First-principles data

| Crystal | Symmetry | System | Functional | Lowest zone-center optical phonon frequency (negative if imaginary) [cm-1] |
|---|---|---|---|---|
| intermetallic FeRh3Al2 | P4/mmm, #123 | +1.5% uniaxial strain along [100] | r²SCAN | 116.5 |